First-principles data

According to LAK with a full core hole on r²SCAN geometries, an O atom (neighbours Ga at 1.81 Å (which has 4 O), Zn at 1.88 Å (4 O), Zn at 2.05 Å (4 O); 2.63 Å from the defect) at an O vacancy (charge +2; the missing O was bonded to 2 In and 1 Ga; nearest metals In at 2.3 Å, Ga at 2.7 Å, In at 2.8 Å, Ga at 3.1 Å and Ga at 3.3 Å) in amorphous In-Ga-Zn-O (In:Ga:Zn = 1:4:1) (1 eV broadening, energy scale calibrated to ZnO's measured peak) (remark: such values missed their lab check; a learned potential made the glass) has an O K-edge absorption onset at a cross section of 0.25 Mb of 531.47 eV, an E_centroid (O K-edge XAS, 528–548 eV) of 538.48 eV, an O K-edge XAS peak position (1st of 4 peaks) of 534.4 eV, an O K-edge NEXAFS peak energy (2nd peak out of 4) of 537.4 eV, an O K-edge photoabsorption peak location (no. 3 of 4) of 544.1 eV and a position of the 4th of 4 absorption peaks at the O K edge of 546.2 eV.